r²SCAN+SOC gives GaRh$_{3}$ [#221] a DOS near E$_{F}$ (about ±0.2 eV) of 1.022 states/eV per atom and a mean Fermi velocity ⟨v$_{F}$⟩ of 2.997 10⁵ m/s.
LDA (VWN) gives CuWTi [#129] a DOS near E$_{F}$ (about ±0.4 eV) of 0.568 states/eV per atom.
mBEEF predicts that a neutral H interstitial in Ta2AlC [R3m] (28-atom cell) has a DOS near E$_{F}$ (about ±0.4 eV) of 0.303 states/eV per atom.
DFT (r2SCAN) predicts that Ni$_{2}$SrSi [#59] has an E$_{form}$ of -0.51 eV per atom.
DFT (r2SCAN) gives the (010) surface of iridium tetrafluoride [#43] (16.7-Å-thick slab) an electron affinity of 7.15 eV.
DFT-PBEsol predicts that Cr$_{2}$Ti$_{2}$HfN$_{5}$ [#160] has a cell length a of 3.020 Å and a lattice parameter c of 35.79 Å.
DFT (LDA) gives the (110) surface of BiCaO$_{2}$I [#63] (10.5-Å-thick slab) a calculated energy gap of 3.00 eV.
BLYP predicts that a (11-20) film of LaIrAs2 (about 10 Å thick (on the ordered crystal's own axes), with Y for the outermost La) has a DOS near E$_{F}$ (about ±0.2 eV) of 0.550 states/eV per atom.